- a free-standing (111) film of 6 cation layers cut from polar orthorhombic (Pca21) HfO2, polar axis c, with 1 × (OH⁻ added on the positive face and H⁺ added on the negative face), doped with 2 N for O and 1 O vacancy per 45 Å² cell, dopants in the outermost cation layer at the polarization's positive face: r2SCAN+rVV10 (remark: this method missed its lab check; includes a lasting rearrangement of the host; the doped film is only metastable with the dopants in the middle) dopant segregation energy with respect to the film centre (negative if favourable) -1.194 eV per N
- amorphous indium gallium oxide with an atomic In:Ga ratio of 3:1, 54 In atoms, sample 8, generated by quenching, no defect introduced: r2SCAN with semicore states (remark: such values missed their lab check, which had only other elements; a learned potential made the glass) ¹¹⁵In C_Q magnitude averaged over all sites 208 MHz, mean abs(C_Q) of ¹¹⁵In (18 sites, In–O CN = 5) 227 MHz, mean abs(C_Q) of ¹¹⁵In (33 sites, In–O CN = 6) 198 MHz
- reaction Rh(C2H4)2(acac)* → Rh(C2H4)2* + acac* on Rh(111) precovered with 10.2 Si per nm², 1.57 nm² cell, acac: acetylacetonate: RPBE//rev-vdW-DF2 (remark: the saddle has no imaginary mode on a rigid slab; the surface itself rearranges; the top lies below the separated reactants or products) transition-state energy relative to the gas-phase reactant -1.55 eV
- bare (110)-oriented tantalum surface, surface Ta atom (bonded to 10 Ta, and to Cl and Si of the adsorbate; 0.1 Å above the adsorbate-free surface's top heavy atom; Ta-Ta 2.81 to 3.39 Å, Ta-adsorbate Cl 2.60 Å, Ta-adsorbate Si 2.82 Å) beside reacted SiHCl3 (split into ClSi (on Ta), H (on Ta) and 2 × Cl (on Ta)), θ = 0.81 nm⁻²: r2SCAN ΔSCF on r2SCAN+rVV10 geometries (remark: its lab check passed, but had no case like this; other products may be lower) Ta 4f7/2 binding energy (referenced to the Fermi level, calibrated to one measured line) 22.25 eV, Ta 4f7/2 CLS relative to the substrate component 0.68 eV, initial-state Ta 4f7/2 chemical shift referenced to the substrate signal 0.78 eV, core-hole screening contribution to the Ta 4f7/2 BE shift relative to the substrate signal -0.10 eV